DFT results

When zinc-blende tin carbide is calculated with DFT-PBEsol, the m_e* is 0.08 m₀.

When ScAsO4 (scandium arsenate) (space group I-4, no. 82) is calculated with DFT (r2SCAN), the m_e* is 0.85 m₀.

When HfO6Sr2Ti (space group I4/m, no. 87) is calculated with DFT-PBEsol (remark: doubtful), the m_e* is 0.77 m₀.

We ran DFT-PBEsol on Ga2N5Sc2Y (space group Imm2, no. 44) and found that its m_e* is 0.29 m₀.

When ordered InSe0.5S0.5 (space group P-6m2, no. 187) is calculated with vdW-DF-C09, the m_e* is 0.08 m₀.

When Bi4Ti3O12 (bismuth titanate) (space group C2/m, no. 12) (under biaxial strain of +1.6% in the (001) plane, other dimensions fixed) is calculated with DFT-PBE, the m_e* is 0.66 m₀.

We ran DFT-PBE on Br3Cl3Cs2Pb2 (space group P-4m2, no. 115) and found that its m_e* is 0.26 m₀.

We ran DFT-PBEsol on Ba2O6PbTi (space group Amm2, no. 38) (-3% uniaxial deformation along [100]) and found that its m_e* is 0.82 m₀.

When La2Si2O7 (lanthanum disilicate) (space group P2_1/m, no. 11) (+0.5% isotropic strain within the (001) plane) is calculated with DFT (r2SCAN) (remark: doubtful: two programs disagree under PBEsol), the m_e* is 0.90 m₀.

We ran vdW-DF-cx on InO3Sc (space group P3m1, no. 156) (under biaxial strain of +2.4% in the (11-20) plane, other dimensions fixed) and found that its m_e* is 0.31 m₀.

We ran DFT-PBEsol on PbZn5S2Se4 (space group Cm) and found that its m_e* is 0.18 m₀.

When SnC3Si (space group R3m) is calculated with mBJ, the m_e* is 0.20 m₀.

We ran MS2 on Li2TaAsO6 (space group P4/m) and found that its m_e* is 0.34 m₀.

When Al2GaIn2P5 (space group Cm, no. 8) is calculated with optB88-vdW (remark: doubtful), the m_e* is 0.35 m₀.

In the lab, unstrained GaSe (phase not stated) shows an electron mass of 0.5 m_e (in the basal plane, indirect-gap conduction band minimum). We ran r²SCAN+D3(BJ) on 4H-gallium selenide (uniaxial strain ∥ [11-20]: +1%, transverse dimensions constant) and found that its m_e* is 0.14 m₀.

When B2O6ScY (space group R-3, no. 148) (+2% isotropic strain within the (0001) plane) is calculated with DFT (r2SCAN), the m_e* is 1.61 m₀.